First-principles data

Zr2CrZn3 [R-3m, no. 166] by MACE-MPA-0 (machine-learned potential) -> Hill-averaged shear modulus GH 42.80 GPa, VRH Young's modulus 111.4 GPa, elastic constant C11 133.6 GPa, elastic constant C12 71.13 GPa, elastic constant C13 64.34 GPa, elastic constant C33 178.1 GPa
LiAgP2 [C2/m, no. 12] by GGA-PBEsol -> Hill-averaged shear modulus GH 22.03 GPa, VRH Young's modulus 55.74 GPa, ν_VRH 0.265, polycrystalline longitudinal elastic wave velocity vl 4.136 km s⁻¹, transverse sound velocity vt of the polycrystalline aggregate 2.339 km s⁻¹, θD^el 294.3 K
RbNa4CuO2Se [P4/mmm, no. 123] by MACE-MPA-0 (machine-learned potential) -> Hill-averaged shear modulus GH 17.33 GPa, VRH Young's modulus 44.83 GPa, elastic constant C11 64.68 GPa, elastic constant C12 28.30 GPa, elastic constant C13 16.31 GPa, elastic constant C33 73.55 GPa
ScInS2 [R-3m] by PET-MAD-S 1.6+D3(BJ) (machine-learned potential) -> Hill-averaged shear modulus GH 29.20 GPa, VRH Young's modulus 74.02 GPa, elastic constant C11 96.97 GPa, elastic constant C12 23.97 GPa, elastic constant C13 31.85 GPa, elastic constant C33 110.6 GPa
galena (PbS) [Fm-3m, no. 225] by GGA-PBEsol -> Hill-averaged shear modulus GH 32.08 GPa, VRH Young's modulus 81.54 GPa, elastic constant C11 144.6 GPa, elastic constant C12 16.74 GPa, elastic constant C44 19.44 GPa, Γ-point frequency of the computational cell's topmost phonon branch 121.2 cm-1 [experiment: shear modulus 33 GPa (cubic, 293 K, polycrystal average from single-crystal data), Young's modulus 71.5 GPa (galena), C11 127 GPa (galena, single crystal, 298 K), C12 29.8 GPa (300 K), C44 24.8 GPa (300 K)]
Ta3Mo5 [P4/mmm] by PET-MAD-S 1.6 (machine-learned potential) -> Hill-averaged shear modulus GH 92.85 GPa, VRH Young's modulus 238.8 GPa, elastic constant C11 330.2 GPa, elastic constant C12 112.4 GPa, elastic constant C13 117.7 GPa, elastic constant C33 319.6 GPa
Ba2CaF6 [Immm, no. 71] by GGA-PBEsol -> Hill-averaged shear modulus GH 24.54 GPa, VRH Young's modulus 65.66 GPa, ν_VRH 0.338, polycrystalline longitudinal elastic wave velocity vl 4.663 km s⁻¹, transverse sound velocity vt of the polycrystalline aggregate 2.308 km s⁻¹
BeAl2Se4 [I-4] by PET-OMat-S (machine-learned potential) -> Hill-averaged shear modulus GH 28.32 GPa, VRH Young's modulus 70.12 GPa, elastic constant C11 67.16 GPa, elastic constant C12 34.97 GPa, elastic constant C13 31.03 GPa, elastic constant C33 72.79 GPa
RhGa2 [I4/mcm, no. 140] by GGA-PBEsol -> Hill-averaged shear modulus GH 44.46 GPa, VRH Young's modulus 118.9 GPa, elastic constant C11 155.2 GPa, elastic constant C12 124.9 GPa, elastic constant C13 74.64 GPa, elastic constant C33 235.6 GPa
Mg3Hf2ZrNi6 [Immm] by PET-OMat-S (machine-learned potential) -> Hill-averaged shear modulus GH 50.85 GPa, VRH Young's modulus 134.1 GPa, Γ-point frequency of the computational cell's topmost phonon branch 298.8 cm-1, ΔE_mix vs. Fm-3m MgZrNi2 and Fm-3m MgHfNi2 0.288 meV/atom, ν_VRH 0.319, polycrystalline longitudinal elastic wave velocity vl 4.870 km s⁻¹
Ni2AgAl3 [Cmmm] by MACE-MPA-0 (machine-learned potential) -> Hill-averaged shear modulus GH 33.74 GPa, VRH Young's modulus 93.49 GPa, ν_VRH 0.386, polycrystalline longitudinal elastic wave velocity vl 5.365 km s⁻¹, transverse sound velocity vt of the polycrystalline aggregate 2.316 km s⁻¹, θD^el 327.4 K
Rb6OTe2 [P-3m1] by SevenNet-l3i5 (machine-learned potential) -> Hill-averaged shear modulus GH 6.97 GPa, VRH Young's modulus 18.29 GPa, elastic constant C11 26.88 GPa, elastic constant C12 10.19 GPa, elastic constant C13 11.43 GPa, elastic constant C33 25.53 GPa
Mg3SeO2 [Cmc21, no. 36] by PET-OMAD-S+D3(BJ) (machine-learned potential) -> Hill-averaged shear modulus GH 47.67 GPa, VRH Young's modulus 121.9 GPa, Γ-point frequency of the computational cell's topmost phonon branch 566.9 cm-1, ν_VRH 0.278, polycrystalline longitudinal elastic wave velocity vl 6.726 km s⁻¹, transverse sound velocity vt of the polycrystalline aggregate 3.727 km s⁻¹
ordered ZnSe0.5Te0.5 [P3m1, no. 156] by Stillinger-Weber (force field) -> Hill-averaged shear modulus GH 29.34 GPa, VRH Young's modulus 77.54 GPa, elastic constant C11 131.5 GPa, elastic constant C12 62.19 GPa, elastic constant C13 44.44 GPa, elastic constant C33 98.53 GPa
LaTaN2O [Pmc21, no. 26] by GGA-PBEsol -> Hill-averaged shear modulus GH 100.2 GPa, VRH Young's modulus 254.6 GPa, ν_VRH 0.271, polycrystalline longitudinal elastic wave velocity vl 5.873 km s⁻¹, transverse sound velocity vt of the polycrystalline aggregate 3.293 km s⁻¹
In3GaAl2P6 [P3m1, no. 156] by PET-MAD-S 1.6+D3(BJ) (machine-learned potential) -> Hill-averaged shear modulus GH 37.53 GPa, VRH Young's modulus 96.41 GPa, elastic constant C11 127.4 GPa, elastic constant C12 54.47 GPa, elastic constant C13 36.83 GPa, elastic constant C33 160.1 GPa